C6H9KO8 [P21] by r2SCAN+rVV10 -> barrier height for polarisation switching, upper bound 243 meV/atom, upper bound on the polar well depth 243 meV/atom, energy of the nonpolar reference structure relative to the polar phase 243 meV/atom
SrLiC3O3N3 [C2/c] by r2SCAN (remark: without LO-TO splitting) -> highest phonon wavenumber at q = 0 (without LO–TO splitting) 1580 cm^-1
ThWO7Te [P21/c], T/K = 300 by r2SCAN -> phonon frequency below which 50% of the heat is carried for a grain size of 100 nm 71 cm^-1, phonon frequency below which 90% of the heat is carried for a grain size of 100 nm 367 cm^-1
CoGeTeO6 [P-31c] by r2SCAN+U (remark: without LO-TO splitting) -> highest phonon wavenumber at q = 0 (without LO–TO splitting) 741 cm^-1
YOF [Pnma] by r2SCAN -> phonon cut-off frequency ν_max 591 cm^-1, highest zone-centre LO frequency 591 cm^-1, mean vibrational frequency 302 cm^-1, Debye temperature from the first moment of the phonon density of states 580 K, maximum phonon gap width Δω_max 43 cm^-1, vibrational energy at 0 K 56.2 meV/atom
LiMgAlH6 [P321], at 300 K by r2SCAN -> median free path of the heat carriers 55 nm, median vg (heat carriers) 4.5 km/s, median lifetime of heat-carrying phonons 11 ps
La2O6S [C2/c] by r2SCAN (remark: without LO-TO splitting) -> highest phonon wavenumber at q = 0 (without LO–TO splitting) 1147 cm^-1
hexagonal GdH3 [P-3c1] by r2SCAN -> nearest-neighbour spacing d(H–H) 2.14 Å, nearest-neighbour bond length d(Gd–H) 2.17 Å
hibonite (Al12CaO19), hole-type charge carriers by r2SCAN + SOC -> Seebeck coefficient α for a doping density of 1e+18/cm³ at 600 K 625 μV K⁻¹, Seebeck coefficient α for a doping density of 1e+19/cm³ at 600 K 427 μV K⁻¹, Seebeck coefficient α for a doping density of 1e+20/cm³ at 600 K 229 μV K⁻¹, Seebeck coefficient α for a doping density of 1e+21/cm³ at 600 K 43 μV K⁻¹
GaCuTeSe [Cc], CB electrons by r2SCAN + SOC (remark: The undoped crystal's own electrons and holes change the coefficient by 10 μV/K or more up to 10¹⁸ per cm³ at 900 K, and the second set's often at heavier doping and lower temperature too. Those values hang on the gap, and on giving electrons and holes the same relaxation time. r2SCAN usually makes a gap too narrow. HSE06 gives these bands a gap of 1.26 eV) -> max. power factor/τ (Seebeck magnitude ≥ 100 μV/K, T = 300 K) 1.1 ×10¹⁰ W/(m K² s), max. power factor/τ (Seebeck magnitude ≥ 100 μV/K, T = 600 K) 18 ×10¹⁰ W/(m K² s)
AlTeO3F [P21/c], T/K = 600 by r2SCAN -> median free path of the heat carriers 22 nm, median vg (heat carriers) 2.9 km/s, median lifetime of heat-carrying phonons 7.0 ps
TlTmTe2 [R-3m] by r2SCAN+rVV10 and r2SCAN -> effective longitudinal optical phonon frequency 16 meV
IO2F [P212121], electrons by HSE06 + SOC -> maximum PF/τ at room temperature 4.7 ×10¹⁰ W/(m K² s), maximum PF/τ at 600 K 12 ×10¹⁰ W/(m K² s), maximum PF/τ at 900 K 23 ×10¹⁰ W/(m K² s)
GaAlTe2 [P-6m2], at 600 K by r2SCAN+rVV10 -> median heat-carrier speed in the most thermally conductive direction 1.5 km/s, median phonon lifetime (heat-carrying modes, κ_max direction) 20 ps
Al4Bi2BaO12 [I4/m], T/K = 600 by r2SCAN -> κL along a in a single 100 nm grain 1.9 W/(m·K), b-axis κph within one 100 nm crystallite 1.9 W/(m·K), κL ∥ c (within one 100 nm grain) 2.6 W/(m·K)
PdPt2Zn3 [P4/mmm] by r2SCAN -> plasma frequency along the a axis 6.5 eV, c-axis plasma frequency 8.5 eV
GaAl2N3 [Cm] by r2SCAN -> powder d_eff 1.08 pm/V, max. d_SHG (all polarizations parallel) 1.43 pm/V, Miller's delta 0.024 pm/V
MgS2 [Pa-3] by r2SCAN -> Fröhlich coupling constant α for electrons 1.28, stabilisation energy of the electron polaron 57 meV, conduction-band polaron mass 1.0 mₑ, hole Fröhlich parameter αh 1.74, polaronic binding energy of a hole 78 meV, effective longitudinal optical phonon frequency 44 meV
V3CP [Cmcm] by r2SCAN -> average V vibrational frequency ωav 249 cm^-1, average C vibrational frequency ωav 613 cm^-1, average P vibrational frequency ωav 347 cm^-1
Ti2ZrO6 [P1] by r2SCAN (remark: signs depend on the cell's orientation) -> piezoelectric strain coefficient d11 1.0 pC/N, piezoelectric strain coefficient d12 -3.8 pC/N, piezoelectric strain coefficient d13 -1.1 pC/N, piezoelectric strain coefficient d14 2.0 pC/N, piezoelectric strain coefficient d15 0.6 pC/N, piezoelectric strain coefficient d16 -1.0 pC/N
SmRbSe2 [R-3m] by r2SCAN and r2SCAN+rVV10 -> electronic contribution to the dielectric constant 5.04, vibrational part of the static dielectric constant 6.82, index of refraction 2.25, optical anisotropy Δn 0.292, electronic zero-frequency reflectivity R(0) 0.147, αe 17.2 Å³ per formula unit
Nb4AuIn [Cmmm] by PBEsol + SOC -> plasma frequency along the a axis 5.6 eV, Drude plasma frequency along b 3.7 eV, c-axis plasma frequency 5.1 eV
SnWO4 [P213] by r2SCAN -> largest component of the Pockels tensor 0.32 pm/V, maximum electro-optic figure of merit n³r 2.58 pm/V, max. EO figure of merit n³r/εr (εr parallel to the field) 0.17 pm/V, index of refraction 2.003
Ni2Sr3O6 [R-3c], T/K = 600 by r2SCAN+U -> phonon frequency below which 50% of the heat is carried for a grain size of 100 nm 74 cm^-1, phonon frequency below which 90% of the heat is carried for a grain size of 100 nm 242 cm^-1